(001)-oriented inverse trirutile Cr2TeO6 surface, t_film = 9.1 Å
functional: r2SCAN+rVV10
CBM depth below vacuum: 5.67 eV